DFT results

Compound & Theory & Remark & Result \\
\hline
CuAu(101) coating on NbC(001) & r2SCAN+rVV10 & - & separation work 2.10 J/m²; work of adhesion (lesser of the work of separation and twice the metal surface energy) 2.10 J/m²; wetting angle θ 61 °; equilibrium interface separation d$_{eq}$ 2.37 Å \\
cubic ScPt(111)/rhombohedral BaGeF$_6$(11$\bar{2}$0) interface & r2SCAN+rVV10 with HSE06 band edges & this method failed a lab check: a barrier's change between two metals on one substrate & Schottky barrier Φ$_n$ 2.04 eV; Schottky barrier Φ$_p$ 6.52 eV \\